Relaxed structures from a DFT study of La on Zr's site next to a vacancy of O in HfZrO4 (Pc); polar orthorhombic phase, Hf and Zr in alternate (001) planes, on the O site with 2 Zr at 2.04 to 2.16 Å and 1 Hf at 2.13 Å

They can include metastable forms, forms that only their symmetry keeps from distorting, and reference structures, such as a clean host or a free molecule. Many lattices were held, and may come from another functional. Learned potentials proposed many of the starting structures, and made any amorphous part.

A supercell with the defect (24 Hf, 1 La, 95 O and 23 Zr atoms, charge -3), relaxed in r2SCAN:
143
Lattice="-5.2731 -10.1022 5.0861 -5.25 5.0511 -10.1482 5.2808 -5.0511 -10.1641" pbc="T T T"
La 0.064 -1.434 -17.771
O -1.411 -4.886 -16.487
O -1.39 0.22 -16.44
O -0.76 -2.24 -15.686
Hf 0.235 -3.931 -15.287
Hf -2.434 -6.226 -15.23
Hf -2.426 -1.174 -15.227
O -3.813 -5.227 -13.963
O -1.178 -4.843 -13.971
O -3.845 -0.203 -13.994
O -1.168 0.185 -13.969
O -4.548 -7.894 -13.409
O -1.911 -7.183 -13.415
O -4.565 -2.883 -13.415
O 0.728 -2.906 -13.41
O -1.98 -2.105 -13.308
Zr -2.767 1.164 -12.763
Zr -2.724 -8.88 -12.668
Zr -5.391 -6.216 -12.674
Zr -0.121 -6.213 -12.702
Zr -2.771 -3.851 -12.684
Zr 2.512 -3.876 -12.691
Zr -0.122 -1.206 -12.718
O -1.339 -9.88 -11.396
O -4.026 -5.201 -11.394
O 1.241 -5.231 -11.409
O 3.874 -4.889 -11.444
O -1.383 -4.842 -11.415
O -3.982 -0.189 -11.428
O -1.371 0.216 -11.43
O -3.897 -10.171 -11.329
O -3.386 2.29 -11.158
O -3.351 -7.824 -10.862
O -5.96 -7.226 -10.868
O -0.71 -7.224 -10.868
O 1.944 -2.867 -10.86
O -5.966 -2.195 -10.874
O -0.677 -2.189 -10.865
O -3.329 -2.862 -10.837
Hf -2.42 -11.25 -10.16
Hf 0.191 -8.918 -10.168
Hf 2.827 -6.219 -10.165
Hf -2.408 -1.163 -10.189
Hf -5.071 -8.913 -10.149
Hf -2.444 -6.182 -10.146
Hf 0.201 -3.874 -10.146
Hf -5.069 -3.844 -10.106
Hf -4.91 1.211 -10.102
O 4 -4.787 -8.954
O -6.511 0.221 -8.974
O -3.823 -10.299 -8.858
O -1.205 -9.906 -8.884
O 1.414 -5.266 -8.9
O -3.83 -5.236 -8.864
O -6.45 -4.86 -8.867
O -1.193 -4.849 -8.893
O -3.841 -0.298 -8.931
O -1.195 0.172 -8.914
O 3.226 -7.273 -8.398
O -7.16 -7.238 -8.388
O 0.726 -2.885 -8.35
O -1.909 -2.174 -8.358
O -1.931 -12.275 -8.344
O 0.654 -7.968 -8.336
O -4.565 -7.936 -8.315
O -1.943 -7.212 -8.346
O -4.559 -2.869 -8.298
O -7.183 -2.154 -8.348
Zr -0.145 -11.298 -7.624
Zr -2.779 -8.917 -7.606
Zr 2.465 -8.942 -7.645
Zr -5.437 -6.233 -7.582
Zr -0.15 -6.237 -7.633
Zr -8.023 -3.851 -7.578
Zr 2.533 -3.899 -7.638
Zr -2.799 -3.828 -7.594
Zr -0.145 -1.17 -7.626
Zr -5.398 -1.043 -7.62
Zr -2.903 1.16 -7.637
O 1.244 -5.253 -6.366
O -1.398 -4.887 -6.363
O -4.023 -10.312 -6.322
O 1.214 -10.292 -6.335
O -1.404 -9.914 -6.326
O -4.047 -5.259 -6.316
O -9.33 -5.196 -6.311
O -6.691 -4.886 -6.303
O -3.91 -0.346 -6.265
O -1.333 0.185 -6.321
O -0.723 -12.298 -5.798
O -3.354 -7.914 -5.786
O 1.899 -7.908 -5.803
O -0.726 -7.252 -5.803
O 1.929 -2.859 -5.809
O -8.626 -2.816 -5.801
O -5.98 -2.194 -5.769
O -0.72 -2.228 -5.843
O -3.399 2.27 -5.849
O -5.999 -7.264 -5.738
O -3.301 -2.925 -5.718
Hf 0.176 -13.975 -5.057
Hf -2.443 -11.28 -5.066
Hf -5.084 -8.952 -5.078
Hf 0.185 -8.92 -5.083
Hf -2.454 -6.217 -5.09
Hf -5.101 -3.877 -5.072
Hf 0.191 -3.893 -5.132
Hf -2.391 -1.186 -5.064
Hf -7.762 -6.338 -4.969
O -1.198 -4.863 -3.859
O -3.828 -10.289 -3.808
O -1.196 -9.908 -3.811
O -3.818 -5.257 -3.801
O -8.983 -5.084 -3.845
O -6.411 -4.862 -3.775
O -3.803 -0.195 -3.791
O -1.161 0.163 -3.802
O 0.691 -2.881 -3.371
O -4.577 -7.952 -3.258
O -1.934 -7.228 -3.289
O -4.58 -2.876 -3.255
O -1.935 -12.241 -3.243
O -1.908 -2.174 -3.218
O -7.216 -7.16 -3.133
Zr -2.777 -8.915 -2.533
Zr -5.394 -6.241 -2.517
Zr -0.163 -6.211 -2.546
Zr -2.784 -3.873 -2.548
Zr -0.092 -1.216 -2.497
O -4.013 -10.309 -1.251
O -1.445 -4.921 -1.34
O -1.402 -9.895 -1.243
O -4.036 -5.234 -1.24
O -3.359 -7.907 -0.734
O -5.97 -7.227 -0.655
O -3.37 -2.849 -0.732
O -0.692 -2.192 -0.62
Hf -2.45 -11.278 -0.007
Hf -5.084 -8.944 0
Hf -2.447 -6.21 -0.014
O -3.81 -10.288 1.28
O -3.869 -5.262 1.261
O -4.577 -7.938 1.819
